Ni4GeSi3 (Pm) | PET-OMat-S (machine-learned potential) | minimum optical phonon frequency ω_min at the Γ point (imaginary modes negative): 137.3 cm⁻¹